Calculated properties

[HISS] InMnTi2 (space group P4/mmm), (110) surface plane, 8.5 Å slab: electronic DOS in a window of about ±0.2 eV centered on the Fermi energy = 0.300 states/eV per atom
[vdW-DF3-opt1] Au3AgSn3 (space group R-3), (10-11) surface, 12.9 Å film: electronic DOS in a window of about ±0.2 eV centered on the Fermi energy = 0.432 states/eV per atom
[HSE] Sn2Te2Se (space group R-3m), sheet, number of layers: 2 (remark: doubtful: the k-mesh, or the interpolation on it, may be too coarse): electronic DOS in a window of about ±0.2 eV centered on the Fermi energy = 0.362 states/eV per atom
[GGA-PBEsol] Zn2NiPd3 (space group Cmmm), (010) surface plane, 6.3 Å slab: electronic DOS in a window of about ±0.2 eV centered on the Fermi energy = 0.869 states/eV per atom, spin polarisation near the Fermi level = -56.10 %, max. atomic spin moment ms = 0.496 μ_B
[DFT-LDA] AlCoGe (space group P4/nmm), (100) surface plane, 9.7 Å slab: electronic DOS in a window of about ±0.2 eV centered on the Fermi energy = 0.559 states/eV per atom, max. atomic spin moment ms = 0.000 μ_B
[GGA-PBEsol] Zn2ScBa (space group P4/mmm): electronic DOS in a window of about ±0.2 eV centered on the Fermi energy = 0.748 states/eV per atom, average vF = 4.165 10⁵ m/s
[HISS] Ni3Ge2 (space group R-3m), (0001) surface, 18.3 Å film: electronic DOS in a window of about ±0.2 eV centered on the Fermi energy = 0.361 states/eV per atom
[DFT-LDA] PtIr5Sc6 (space group Cmmm), (010) surface plane, 19.9 Å slab: electronic DOS in a window of about ±0.2 eV centered on the Fermi energy = 0.556 states/eV per atom
[r2SCAN+SOC] Sn2Ni2ScLa (space group P-3m1), (10-10) surface plane, 7.6 Å slab: electronic DOS in a window of about ±0.2 eV centered on the Fermi energy = 0.863 states/eV per atom
[HSEsol] Al3NiIr2Y3 (space group P-62m), (10-10) surface plane, 12.0 Å slab: electronic DOS in a window of about ±0.2 eV centered on the Fermi energy = 0.620 states/eV per atom
[HSE] GaPd2Ba (space group Pmmn), (100) surface plane, 8.7 Å slab: electronic DOS in a window of about ±0.2 eV centered on the Fermi energy = 0.317 states/eV per atom
[HSE] ordered Hf0.5Zr0.5Ag, (110) film, t ≈ 7 Å, outermost Zr atoms replaced with Ti: electronic DOS in a window of about ±0.2 eV centered on the Fermi energy = 0.496 states/eV per atom, spin polarisation near the Fermi level = 7.82 %, max. atomic spin moment ms = 1.449 μ_B
[r²SCAN] Zn2AuLa3, (110) film, t ≈ 8 Å, outermost Au atoms replaced with Hg: electronic DOS in a window of about ±0.2 eV centered on the Fermi energy = 0.989 states/eV per atom
[MS-PBEl] WOF3 (space group Cmcm), sheet, 1 layer: electronic DOS in a window of about ±0.2 eV centered on the Fermi energy = 0.802 states/eV per atom
[GGA-PBEsol] Ca3Ni2Ga4 (space group C2/m), (010) surface, 6.4 Å film: electronic DOS in a window of about ±0.2 eV centered on the Fermi energy = 0.736 states/eV per atom
[BLYP] GaZn2LaGe (space group Imm2): electronic DOS in a window of about ±0.2 eV centered on the Fermi energy = 0.282 states/eV per atom
[r²SCAN] AlCr (space group P4/nmm): electronic DOS in a window of about ±0.2 eV centered on the Fermi energy = 0.423 states/eV per atom, average vF = 4.087 10⁵ m/s
[HSE] NiRh2Ge (space group Fm-3m), (110) surface plane, 4.2 Å slab (remark: doubtful: the cells may be in different spin or electronic states, so their differences needn't come from the stated change): electronic DOS in a window of about ±0.2 eV centered on the Fermi energy = 0.251 states/eV per atom, spin polarisation near the Fermi level = 19.37 %, max. atomic spin moment ms = 1.434 μ_B
[mTASK] AgZrHfMg (space group P4mm), (110) surface plane, 8.9 Å slab: electronic DOS in a window of about ±0.2 eV centered on the Fermi energy = 0.659 states/eV per atom
[HSE] Fe3Ga2 (space group R-3m), (11-20) surface, 8.1 Å film (remark: doubtful: the cells may be in different spin or electronic states, so their differences needn't come from the stated change): electronic DOS in a window of about ±0.2 eV centered on the Fermi energy = 0.248 states/eV per atom, spin polarisation near the Fermi level = 6.23 %, max. atomic spin moment ms = 3.087 μ_B
[GGA-PBEsol] IrUSi3 (space group I4mm), (100) surface plane, 6.2 Å slab: electronic DOS in a window of about ±0.2 eV centered on the Fermi energy = 1.648 states/eV per atom, spin polarisation near the Fermi level = 63.71 %, max. atomic spin moment ms = 2.062 μ_B
[MS-PBEl] ReWS4 (space group Cm), sheet, number of layers: 2: electronic DOS in a window of about ±0.2 eV centered on the Fermi energy = 0.479 states/eV per atom
[HSE12s] Co3Ta (space group I4/mmm): electronic DOS in a window of about ±0.2 eV centered on the Fermi energy = 0.347 states/eV per atom
[HSE] TiAuAl (space group I4mm): electronic DOS in a window of about ±0.2 eV centered on the Fermi energy = 0.412 states/eV per atom, average vF = 5.286 10⁵ m/s